At the PBEsol level, the (100) Hg2O3Zn surface (space group Cmc21) (thickness t = 10.5 Å) shows a surface energy of 0.5 J/m^2.
According to LDA, substitutional Al on the Si site in C2SiTi (space group P3m1) (on 1 of 9 sublattice sites) (remark: doubtful: it includes the strain energy of another functional's geometry) has an energy of substitution of 1.1 eV.
According to SevenNet-l3i5 (machine-learned potential), a neutral Rb-on-Cs antisite in CsHgRbTe (space group F-43m) (32-atom simulation cell, with respect to the elemental phases) has a defect formation energy of 0.0 eV.
According to PBEsol, the (010) C4CrHf2Ti surface (space group C2/m) (thickness t = 6.3 Å) has a work function φ of 3.6 eV.
According to r²SCAN, the (11-20) Pd5Pt surface (space group P-6m2) (thickness t = 8.2 Å) has a surface energy of 1.8 J/m^2.
At the LAK level, neutral N at an interstitial site in CaP4Ru6 (space group P-6m2) (33-atom simulation cell, with respect to the elemental phases) (remark: doubtful: it includes the strain energy of another functional's geometry) shows a defect formation energy of 1.9 eV.
At the PBEsol level, AlRu4Ta2Ti (space group R-3m) shows a heat of formation of -0.6 eV atom⁻¹.
According to r2SCAN+rVV10, substitutional S on the I site in a sheet of Ca2I6Mn (on 1 of 24 sublattice sites) has a net spin magnetic moment per cell of 19 μ_B and a largest local magnetic moment (spin contribution) of 4.661 μ_B.
According to PBEsol, the (001) surface of Gd2ZrO5 (space group Cmcm) (5.4 Å film) has a net magnetic moment μ of 1.8 Bohr magnetons per atom.
According to LDA, substitutional Ru on the Co site (site 3 of 4) in Co4Ir3 (space group R3m) (25% Ru substitution) has a DOS near EF (about ±0.4 eV) of 1.272 states/eV per atom, a spin polarisation near the Fermi level of -15.16 %, a net spin magnetic moment per cell of 4.12 μ_B and a largest local magnetic moment (spin contribution) of 1.448 μ_B.
According to r²SCAN, a neutral Ni-on-Mn antisite in Fe2MnNi2Pt (space group Pmmm) (36-atom supercell) (remark: doubtful) has a mean radial shift ⟨Δr⟩ of the defect's first neighbours (negative if inward) of -0.032 Å and a maximum atomic displacement in the host lattice of 0.099 Å.
At the r²SCAN level, the (100) Ca2HfO4 surface (space group Pbam) (thickness t = 5.7 Å) shows a computed smallest direct gap of 2.288 eV.
According to PBEsol, neutral N at an interstitial site in GePt2Si (space group P21/m) (32-atom simulation cell, with respect to the elemental phases) has a defect formation energy of 1.9 eV.
According to SOGGA, Ir5Ti6W (space group Cmmm) has a DOS near EF (about ±0.4 eV) of 0.857 states/eV per atom.
According to r²SCAN, a (001) surface slab of Co5Ni2 (~11 Å slab cut parallel to the {210} planes of the cubic parent structure) has a work function φ of 4.2 eV.
At the PBEsol level, the (010) CrV surface (space group Imma) (thickness t = 8.1 Å) shows a computed energy gap of 0.0 eV.